Calculated properties

## Si(111)-(2×2) in the adatom/rest-atom reconstruction, adsorbate-free, etch step SF4(g) → F (on 1 Si) + SF3 (on 1 Si) (SF4 breaking its S-F bond), 1.54 nm² cell
r²SCAN+rVV10 results
remark: not checked against measurements
adsorption energy of the reactant in the initial state, negative when bound: -0.65 eV
ΔE_rxn (separated reactants → product): -3.87 eV